Simulation summary

PET-OMAD-S (machine-learned potential) predicts that MgBeGe2As4 (I-4) has an E_form of -0.2 eV/atom.
r2SCAN predicts that Mg2InPN4 (Pmn21) has an E_form of -0.9 eV/atom.
PBEsol predicts that Mg₃BeSeTe₃ (Pmm2) has an E_form of -0.8 eV/atom.
PBEsol predicts that Mo₂AlC (R3̄m) has an E_form of -0.1 eV/atom.